Compound; System; Theory; Remark; Result
a-InGaZnO4; "Ga atom (bonded to 4 O; 3.86 Å from the defect) at interstitial H (charge -1; as H on metal; nearest metals Zn at 1.7 Å, In at 1.8 Å, Ga at 2.9 Å, Zn at 3.0 Å and In at 3.2 Å)"; r2SCAN; "such values missed their lab check; a learned potential made the glass; usually not the lowest form at this charge; includes a lasting rearrangement of the glass"; "quadrupole coupling C_Q of ⁷¹Ga -19.5 MHz; field-gradient asymmetry η 0.23"
alpha-cristobalite SiO2 (101) surface, single silanol coverage 4.9 /nm²; "reaction O-AlMe2* + N2O → O-AlMe(OMe)* + N2 (oxidant's insertion; following O-H* + AlMe3 → O-AlMe2* + CH4; the grafted Al is bonded to one O and one OH of the surface), surface cell area 1.63 nm²"; rev-vdW-DF2//r2SCAN+rVV10; not checked against measurements; "adsorption energy before reaction (negative if bound) -0.25 eV; reaction energy (from the separated reactants to the separated products) -3.42 eV; reaction energy (from the separated reactants to the adsorbed products, before desorption) -3.53 eV; desorption energy of the gaseous product 0.11 eV"
monoclinic HfO2; Pd_{Hf} center, spin-polarized, total moment 1 μB at charge state -1 and 0 μB at charge state -2, not the lowest-energy structure but a metastable one at charge state -1; HSE06; "the carrier changes its orbital on the way; the host also self-traps holes; from an extrapolated curve; such barriers missed their lab check, and real ones can be far lower"; classical capture barrier from the configuration-coordinate curves (hole capture at charge -2) 0.21 eV
the reaction H2* → 2 H* on Ru(0001) precovered with 1.3 cymene per nm²; 1.59 nm² cell, cymene: p-cymene; r2SCAN+rVV10//rev-vdW-DF2; "the same calculation in rev-vdW-DF2 missed its lab check on clean surfaces' barriers; the clean surface's cell may differ in width; the top lies below the separated reactants or products"; energy of the transition state less that on the clean surface, both relative to the gas 0.03 eV
gas-phase dissociative ionization e⁻ + ScHEt2 → ScHEt⁺ + C2H5 + 2 e⁻; -; PBE0-D3(BJ)//ωB97X-D3(BJ); not checked against measurements; thermochemical threshold energy at 0 K 8.63 eV
H-passivated Si(001)-(2×1) with nonrebonded SB step edges; "reaction SiCl4(g) + H* → SiCl3* + HCl(g) (exchange with a surface group; the two bonds swap partners) at a surface Si atom at a step's edge, surface cell area 4.73 nm²"; transition-state theory on ωB97M-V//r2SCAN+rVV10; not checked against measurements; "log10 of the rate of crossing the barrier in s⁻¹ (from the gas at 1 Torr, per free site, 400 °C) -16.3; log10 of the rate of crossing the barrier in s⁻¹ (from the gas at 1 Torr, per free site, 600 °C) -12.0; log10 of the rate of crossing the barrier in s⁻¹ (from the gas at 1 Torr, per free site, 800 °C) -9.2; log10 of the rate of crossing the barrier in s⁻¹ (from the gas at 1 Torr, per free site, 1000 °C) -7.3; log10 of the rate constant of crossing the barrier in s⁻¹ (from the adsorbed state, 400 °C) -7.9; log10 of the rate constant of crossing the barrier in s⁻¹ (from the adsorbed state, 600 °C) -3.2"
amorphous Ga-Zn oxide (Ga:Zn = 1:1); "Zn atom (bonded to 5 O; 2.44 Å from the defect) at interstitial H (charge +1; as a hydroxyl; nearest metals Ga at 2.2 Å, Zn at 2.4 Å, Zn at 2.5 Å, Zn at 2.6 Å and Ga at 2.7 Å)"; r2SCAN; "not checked against measurements; a learned potential made the glass; without the cell's charged background, about 0.2 eV higher per unit of positive charge; with the core hole its sign may differ"; "initial-state Zn 1s binding-energy shift (relative to its element's mean in the defect-free film) 0.19 eV; initial-state Zn 1s binding-energy shift (relative to the same atom without the defect) 0.46 eV"
In-Ga-Zn oxide (amorphous, 4:2:3 metal atomic ratio); "Zn atom (bonded to 5 O; 3.66 Å from the defect) at interstitial H (charge +1; as a hydroxyl; nearest metals Zn at 2.3 Å, In at 2.4 Å, Ga at 2.5 Å, Zn at 2.7 Å and In at 3.0 Å)"; r2SCAN; "not checked against measurements; a learned potential made the glass; includes a lasting rearrangement of the glass; without the cell's charged background, about 0.2 eV higher per unit of positive charge; with the core hole its sign may differ"; "initial-state Zn 1s binding-energy shift (relative to its element's mean in the defect-free film) 0.05 eV; initial-state Zn 1s binding-energy shift (relative to the same atom without the defect) -0.04 eV"
surface reaction HCOOH* + O* ⟶ HCOO* + OH* on the Mo(110) slab; -; rev-vdW-DF2; this method missed its lab check; activation barrier from the separately adsorbed reactants 0.26 eV
hydrogenated a-SiCN containing 39 atom % H (Si36N22C28H54 supercell); reaction Si-C + H2S → Si-SH + H-C of one molecule with one Si-C bond, mean value for 3 representative bonds; r2SCAN+rVV10; "this method missed its lab check on reaction energies; the glass is a bond-switching model; many such bonds gave no path"; reaction energy (from the free gas and the empty glass, negative if favourable) 1.34 eV